{"compound": "NaScS2O8", "space_group": "P-3m1", "method": "LDA", "bulk modulus K [GPa]": 56}